Calculations on a single F-for-O substitution in an amorphous oxide with cation composition In:Ga:Zn = 1:1:2 (O site originally coordinated by two Ga at 1.86 and 1.88 Å and one Zn at 1.99 Å) with DD-PBE0 (remark: a learned potential made the glass; not checked against measurements; one site in one model; the ion has left its site, so it's more like an interstitial near a neutral vacancy; includes a lasting rearrangement of the glass) yield a transition level ε(+/−) measured down from the CBM of -0.21 eV.

With scalar-relativistic r2SCAN, we obtain for a two-atom system of uncharged Mo and Pb in free space (energetically lowest electronic state obtained) an energy of the highest occupied orbital at an internuclear distance of 2.6 Å of -4.18 eV.

With scalar-relativistic LDA, we obtain for a two-atom system of uncharged B and Pb in free space (zero of energy at infinitely separated atoms, lowest electronic state obtained) (remark: not checked against measurements) a two-body interaction energy at 0.2 Å separation of 6517.5 eV, a two-body interaction energy at 0.25 Å separation of 4053.2 eV, a two-body interaction energy at 0.3 Å separation of 2672.9 eV, a two-body interaction energy at 0.35 Å separation of 1819.3 eV, a two-body interaction energy at 0.4 Å separation of 1278.1 eV and a two-body interaction energy at 0.45 Å separation of 926.4 eV.

Calculations on the etch step (*N)SiF3 + HF(g) + H2O(g) → *NH + H2O(g) + SiF4(g) (HF breaking the last Si-N back bond, with H2O as the proton's relay; once the site has reacted with 2 HF; the site also has a dative bond to *NH2) on NH<sub>2</sub>/NH-terminated a-Si<sub>3</sub>N<sub>4</sub> (4.3 NH<sub>2</sub> nm⁻², 4.3 NH nm⁻²) (initial coordination shell of Si: three F at 1.61, 1.61 and 1.63 Å, two N at 1.72 and 2.15 Å, rupture of the 1.72 Å bond, supercell area 1.16 nm²) with r2SCAN+rVV10 (remark: one patch of a glass that a learned potential made; one site of one small amorphous model; the surface is metastable, as it has a lower form) yield a barrier ZPE correction (referenced to the adsorbed initial state) of -0.08 eV, a vibrational zero-point correction to the saddle-point energy relative to the infinitely separated reactants of 0.12 eV and a zero-point vibrational energy (ZPVE) correction to the coadsorption energy of the two unreacted molecules of 0.20 eV.